Crystal, Space group, System, Method, Remark, Result
MoRu7, P-6m2, -, r2SCAN, -, volume 13.7 Å³ per atom
VSi6C6HS2, P3m1, -, r2SCAN, the magnetic order is undecided, largest atomic magnetic moment 0.63 Bohr magnetons; Js 0.04 T; modulus of the electron spin polarization P(EF) 9 %; min(E_non-FM) − EFM 0.0 meV per magnetic atom
Y2TiSnO6, P-6m2, -, r2SCAN+rVV10, -, net magnetization 0.00 μ_B/atom
Al2TiS4, Pnma, -, r2SCAN+rVV10, -, E_form -1.30 eV atom⁻¹
Pd2AgZn3, P4/mmm, no spin, r2SCAN, -, volume 14.5 Å³ per atom
Mg2InC (magnesium indium carbide), Cm, -, r2SCAN, -, ρ_calc 3.71 g/cm^3; decomposition energy ΔEd (compound minus competing phases) 48 meV per atom; cohesive energy Ec 3.41 eV atom⁻¹; DOS(EF) 0.27 per eV per atom
Cd6BeCoCr16S32, P3m1, -, HSE06, -, ρ_calc 4.09 g/cm^3; decomposition energy ΔEd (compound minus competing phases) 20 meV per atom
Fe13Co2Rh5 intermetallic, I4/mmm, (101) surface plane, r2SCAN, -, surface energy 2.51 J/m²
YMoSe3, R32, -, r2SCAN+rVV10, -, volume 24.9 Å³ per atom
Sc2SnO5 (scandium tin oxide), Cmcm, -, r2SCAN, -, volume 13.4 Å³ per atom
Sc2Ag3Sb3 (scandium silver antimonide), R-3m, -, r2SCAN+rVV10, -, ρ_calc 7.23 g/cm^3; decomposition energy ΔEd (compound minus competing phases) 109 meV per atom; cohesive energy Ec 3.75 eV atom⁻¹; DOS(EF) 0.13 per eV per atom
SrMg3In intermetallic, Fm-3m, -, r2SCAN, -, net magnetization 0.00 μ_B/atom
Zn3CoO4 (zinc cobalt oxide), Pmc21, -, r2SCAN+U, -, E_form -1.59 eV atom⁻¹
TaZr2BC2, Cmcm, -, r2SCAN, -, ρ_calc 8.78 g/cm^3; cohesive energy Ec 7.70 eV atom⁻¹; DOS(EF) 0.274 per eV per atom
CoAlB, Pmmm, -, r2SCAN, -, ρ_calc 5.53 g/cm^3; decomposition energy ΔEd (compound minus competing phases) 111 meV per atom; cohesive energy Ec 5.08 eV atom⁻¹; DOS(EF) 0.28 per eV per atom
CeRe4Al2, Cmmm, -, r2SCAN, -, largest atomic magnetic moment 0.79 Bohr magnetons; Js 0.00 T; modulus of the electron spin polarization P(EF) 0.00 %; min(E_non-FM) − EFM -10 meV per magnetic atom